BeMgCd2Te4 (Cm) / PET-OMAD-S (machine-learned potential) / isotropic aggregate V_S: 1.735 km s⁻¹ / Debye temperature from elastic constants: 185.2 K
CaGe (Cmcm) / DFT (PBEsol) / isotropic aggregate V_S: 3.070 km s⁻¹ / Debye temperature from elastic constants: 349.9 K
CrMo3Ru2 (R-3m) / MACE-MPA-0 (machine-learned potential) / isotropic aggregate V_S: 2.891 km s⁻¹ / Debye temperature from elastic constants: 397.2 K
Zn6S3Te2Se (C2) / Stillinger-Weber (force field) / isotropic aggregate V_S: 2.655 km s⁻¹ / Debye temperature from elastic constants: 309.9 K
Fe9AlZn2 (P-3m1) / MACE-MPA-0 (machine-learned potential) / isotropic aggregate V_S: 2.557 km s⁻¹ / Debye temperature from elastic constants: 373.2 K
Zr8AsP3 (I4mm) / MACE-MPA-0 (machine-learned potential) / isotropic aggregate V_S: 3.261 km s⁻¹ / Debye temperature from elastic constants: 412.0 K
EuZn3In (I4mm) / r2SCAN meta-GGA / isotropic aggregate V_S: 1.647 km s⁻¹ / Debye temperature from elastic constants: 199.3 K
BeCdZnTe2Se (C2) / DFT (PBEsol) / isotropic aggregate V_S: 2.068 km s⁻¹ / Debye temperature from elastic constants: 233.0 K
Sn2Ge2S3Se (Cm) / r2SCAN meta-GGA (remark: doubtful: it relaxed to a cell whose proportions differ from the given one's by over 8%) / isotropic aggregate V_S: 1.896 km s⁻¹ / Debye temperature from elastic constants: 216.7 K
BaCaV2Ni2Sb4 (C222) / PET-OMat-S (machine-learned potential) / isotropic aggregate V_S: 1.707 km s⁻¹ / Debye temperature from elastic constants: 198.7 K
Ta5VPd4 (Cmmm) / PET-MAD-S 1.6 (machine-learned potential) / isotropic aggregate V_S: 1.889 km s⁻¹ / Debye temperature from elastic constants: 250.2 K
Fe4Ga4SiGe (C2/m) / SevenNet-0 (machine-learned potential) (remark: not the ground state) / isotropic aggregate V_S: 1.904 km s⁻¹ / Debye temperature from elastic constants: 266.3 K
HgZn4Te5 (Imm2) / DFT (PBEsol) / isotropic aggregate V_S: 1.858 km s⁻¹ / Debye temperature from elastic constants: 201.0 K
Ag2LiAsTeSe3 (P1) / DFT (PBEsol) / isotropic aggregate V_S: 1.222 km s⁻¹ / Debye temperature from elastic constants: 140.8 K
Rh8CuAu (P4/m) / PET-MAD-S 1.6 (machine-learned potential) / isotropic aggregate V_S: 2.849 km s⁻¹ / Debye temperature from elastic constants: 393.7 K
BaIrF6 (R-3m) / DFT (PBEsol) / isotropic aggregate V_S: 1.736 km s⁻¹ / Debye temperature from elastic constants: 238.0 K
Nb2Ag (Fmmm) / DFT (PBEsol) / isotropic aggregate V_S: 2.487 km s⁻¹ / Debye temperature from elastic constants: 322.6 K
Mg2Hg4Te5Se (Cm) / PET-OMat-S (machine-learned potential) / isotropic aggregate V_S: 1.477 km s⁻¹ / Debye temperature from elastic constants: 150.9 K
CrB-type calcium monosilicide / DFT (PBEsol) / isotropic aggregate V_S: 4.087 km s⁻¹ / Debye temperature from elastic constants: 472.3 K
InGa2Al3P6 (P3m1) / DFT (PBEsol) / isotropic aggregate V_S: 3.572 km s⁻¹ / Debye temperature from elastic constants: 428.4 K
Zr3Ti6CN2 (C2/m) / PET-MAD-S 1.6 (machine-learned potential) / isotropic aggregate V_S: 3.870 km s⁻¹ / Debye temperature from elastic constants: 514.9 K
Ba2Sb2Se5 (P21/c) / DFT (PBEsol) / isotropic aggregate V_S: 1.515 km s⁻¹ / Debye temperature from elastic constants: 159.6 K
SnSi5C6 (P3m1) / DFT (PBEsol) / isotropic aggregate V_S: 6.174 km s⁻¹ / Debye temperature from elastic constants: 906.1 K
LaCuSnS3 (P21/m) / DFT (PBEsol) / isotropic aggregate V_S: 1.780 km s⁻¹ / Debye temperature from elastic constants: 208.9 K
Ta2V2WFe (P4mm) / DFT (PBEsol) / isotropic aggregate V_S: 2.336 km s⁻¹ / Debye temperature from elastic constants: 321.1 K
Mg2TiGeO6 (R3) / PET-OMAD-S (machine-learned potential) / isotropic aggregate V_S: 4.436 km s⁻¹ / Debye temperature from elastic constants: 683.3 K
BeRu3Ti4 (Im-3m) / PET-OMAD-S (machine-learned potential) / isotropic aggregate V_S: 3.361 km s⁻¹ / Debye temperature from elastic constants: 465.2 K
La2AuSi (Pmmm) / HSE06 hybrid DFT / isotropic aggregate V_S: 1.527 km s⁻¹ / Debye temperature from elastic constants: 172.7 K
MgLaY (I4mm) / PET-OMat-S (machine-learned potential) / isotropic aggregate V_S: 2.055 km s⁻¹ / Debye temperature from elastic constants: 215.9 K
Zn2SnSiAs2P2 (P1) / MACE-MPA-0 (machine-learned potential) / isotropic aggregate V_S: 2.679 km s⁻¹ / Debye temperature from elastic constants: 314.6 K
K3RbAg2Bi2 (Pm) / DFT (PBEsol) / isotropic aggregate V_S: 1.293 km s⁻¹ / Debye temperature from elastic constants: 130.6 K
Ta3Mo3Pt2 (R32) / PET-MAD-S 1.6 (machine-learned potential) / isotropic aggregate V_S: 2.187 km s⁻¹ / Debye temperature from elastic constants: 288.2 K